First-principles data

HSE06 predicts that In3AlGa2As3Sb3 [P31m] has a CBM effective mass of 0.05 m_e. PBEsol predicts that PSeSiTeY₄ [P2/m, no. 10] has a compression modulus of 76 GPa. PBEsol gives a neutral fluorine interstitial defect in Cl₁₇PW₆ [Imm2, no. 44] (24-atom cell) (remark: doubtful) a net spin magnetisation per cell of 0.000 Bohr magnetons and a maximum atom-resolved spin moment of 0.000 Bohr magnetons. PBEsol predicts that the (311) surface of CaTl3 [Pm-3m] (4.3 Å film) has a specific surface energy of 0.6 J m⁻². PBEsol predicts that the (10-10) facet of AlCu₃Ti₂ [P6₃/mmc, no. 194] (12.8 Å film) has an E_vac − E_F of 4.0 eV. r2SCAN gives Au₄TiZn₃ [P4/mmm, no. 123] a D(E) averaged from about 0.4 eV below to about 0.4 eV above E_F of 0.474 states/eV per atom. r2SCAN predicts that a neutral vacancy on the indium sublattice (site 5 of 6) in ordered InP₀.₅Sb₀.₅ [P3m1, no. 156] (36-atom cell) has a mean radial displacement of the defect's first coordination shell (positive outward) of -0.489 Å and a largest displacement of a host atom of 0.518 Å. r2SCAN gives the (110) facet of AlFeMnV [F-43m, no. 216] (8.0 Å film) (remark: doubtful) a mean nearest-neighbour distance of 2.465 Å, a z_max − z_min of the slab's atomic positions of 6.746 Å and a shortest interatomic contact of 2.443 Å. PBEsol gives Ag3In [P63/mmc] (remark: doubtful) a D(E) averaged from about 0.4 eV below to about 0.4 eV above E_F of 0.310 states/eV per atom. SCAN+rVV10 gives Cu₂Mg₄Ni [R-3m, no. 166] a D(E) averaged from about 0.4 eV below to about 0.4 eV above E_F of 0.374 states/eV per atom. r2SCAN gives neutral boron on the nitrogen site in B₂NRh₂Sr [I4/mmm, no. 139] (30-atom cell) a mean radial displacement of the defect's first coordination shell (positive outward) of 0.192 Å and a largest displacement of a host atom of 0.192 Å. r2SCAN gives ordered Cs₂S₀.₅Se₀.₅ [R-3m, no. 166] a volume of 48 Å^3/atom. HSE03 gives the (010) facet of Mg₂C₃ (magnesium sesquicarbide) [C2/m, no. 12] (9.3 Å film) (remark: doubtful: it includes the strain energy of another functional's geometry) a specific surface energy of 0.7 J m⁻². OFR2 gives CaNbO₃ [Pnma, no. 62] a D(E) averaged from about 0.4 eV below to about 0.4 eV above E_F of 0.358 states/eV per atom. PBEsol gives neutral interstitial germanium in Ca₂Ge₄Ir₃Pd [P-4m2, no. 115] (30-atom cell, from the pure elements) an E_form of 2.0 eV. r2SCAN predicts that the (0001) facet of MoGe₂ (molybdenum digermanide) [P6₂22, no. 180] (9.0 Å film) has a mean nearest-neighbour distance of 2.529 Å, a z_max − z_min of the slab's atomic positions of 6.975 Å and a shortest interatomic contact of 2.479 Å.